DFT results

- Au7 Ca2 In1 (P$\bar{4}$m2): r2SCAN average Bader charge of Ca 1.49 e, average Bader charge of Au -0.54 e, average Bader charge of In 0.76 e
- Au6ZnGa (P-1): r2SCAN gold 5d density of states at the Fermi energy per eV per gold atom 0.079, zinc 3d density of states at the Fermi energy per eV per zinc atom 0.006, gallium 4s density of states at the Fermi energy per eV per gallium atom 0.17, gallium 4p density of states at the Fermi energy per eV per gallium atom 0.29
- Ti8O15 (P1): r2SCAN+U volumetric mass density 4.23 g/cm^3
- Ge1 Rh3 Sn2 (Cmcm): r2SCAN elastic constant C$_{44}$ 98.5 GPa, elastic constant C$_{55}$ 88.6 GPa, elastic constant C$_{66}$ 16.5 GPa